When Zn substituting for Si in HfSiO4 (I41/amd) (1 in 8) is calculated with r2SCAN+rVV10, the net spin moment of the cell is 2 μB and the largest spin moment on one atom is 0.321 μB.
We ran r2SCAN+D3(BJ) on Hf5S2Se6Te2 (P3m1) and found that its lattice constant a is 3.764 Å and its lattice constant c is 31.39 Å.
When a neutral I-on-Zn antisite in ZnSbI (Cmcm) (30-atom cell, from the pure elements) is calculated with DFT (LDA) (remark: doubtful: it includes the strain energy of another functional's geometry), the formation energy is 1.3 eV.
We ran DFT-r2SCAN on the (001) facet of Ag2SrTe2 (C2/c) (6.8 Å thin film) and found that its surface energy is 0.2 J/m2.
We ran DFT-r2SCAN on Cu2ZnSiS2Te2 (C2) and found that its theoretical widest gap near the Fermi level is 1.103 eV and its theoretical gap between filled and empty levels is 1.103 eV.
We ran HSE03 on the point defect Be_{Mg} in As2Mg (I4_122) (1/16 substitution) and found that its theoretical widest gap near the Fermi level is 1.376 eV and its theoretical gap between filled and empty levels is 1.376 eV.
When Cu2GaNi3 (Cmmm) is calculated with DFT-PBEsol (remark: without LO-TO splitting), the highest zone-center phonon frequency is 286 cm-1.
When the (11-20) facet of Li4N2Zn (R-3m) (7.2 Å thin film) is calculated with GW (G0W0@PBEsol), the theoretical smallest direct gap is 2.696 eV.